Computed values

When PrNaP2S6 (space group P21/c) is calculated with r2SCAN meta-GGA, the rigidity modulus is 14.0 GPa, the Young's modulus (Y) is 36.2 GPa, the Poisson's ratio (μ) is 0.30, the calculated density is 3.04 g/cm3, the modulus of hydrostatic compression is 28.3 GPa and the universal elastic anisotropy index is 1.4.
We ran HSE06 hybrid DFT on Cu2V6O15 (space group P-1) and found that its largest unsigned sphere-projected magnetic moment among vanadium sites is 0.55 Bohr magnetons.
When O$_{8}$Pt$_{4}$Rb (space group R$\bar{3}$m) is calculated with r2SCAN meta-GGA, the volume per atom is 17.5 A^3/atom.
When AuCa$_{2}$Sn (space group P4/mmm) is calculated with r2SCAN meta-GGA, the absorption cross section per particle volume (C$_{abs}$/V) for a small sphere immersed in water, 400 to 700 nm is 30 μm²/μm³ and the absorption cross section per particle volume (C$_{abs}$/V) for a small sphere immersed in water, 700 to 1350 nm is 3.4 μm²/μm³.
When Zr3RhIrAuZn3 (space group P-6) is calculated with r2SCAN meta-GGA, the zz component of the Zn electric-field-gradient tensor in its principal axis system is 3.12 ×10²¹ V/m², the EFG asymmetry parameter η at the Zn site is 0.73, the magnitude of e²qQ/h at the Zn site is 9.20 MHz and the frequency of the uppermost Zn NQR line is 2.54 MHz.
We ran r2SCAN meta-GGA on Cu$_{4}$Sc$_{2}$Si$_{4}$Zr (space group Immm) and found that its ε$_{2}$^inter(0.5 eV) is 34, its ε$_{2}$^inter(0.75 eV) is 25, its ε$_{2}$^inter(1 eV) is 23, its ε$_{2}$^inter(1.25 eV) is 24, its ε$_{2}$^inter(1.5 eV) is 19 and its ε$_{2}$^inter(2 eV) is 20.
When Y2CrGaC (space group P4/mmm) is calculated with r2SCAN meta-GGA, the volume per atom is 19.3 A^3/atom.
We ran r2SCAN meta-GGA on Al$_{3}$Ba$_{4}$Zn (space group Pmm2) and found that its saturation magnetization is 0.049 T and its degree of spin polarisation at the Fermi energy is -3 %.
When Fe$_{3}$Na$_{7}$O$_{8}$ (space group P$\bar{1}$) is calculated with r²SCAN+U, the shortest Fe–O distance is 1.84 angstrom and the shortest Na–O distance is 2.23 angstrom.
We ran r²SCAN+rVV10 on Sr2Sc3Bi4 (space group P21/c) and found that its magnetic moment is 0.11 μB/atom.
When Pb5Ge3O11 (space group P-6) is calculated with r2SCAN meta-GGA, the number of 4p electrons per germanium atom in filled states is 1.0, the occupied Ge 4p band center relative to the valence band maximum is -4.64 eV, the number of 2p electrons per oxygen atom in filled states is 5.0 and the occupied O 2p band center relative to the valence band maximum is -3.06 eV.
We ran r2SCAN meta-GGA on AuCa$_{4}$Rh (space group P4/mmm) and found that its reflectance at 450 nm is 53 %, its reflectance at 550 nm is 63 %, its reflectance at 633 nm is 66 % and its reflectance at 650 nm is 66 %.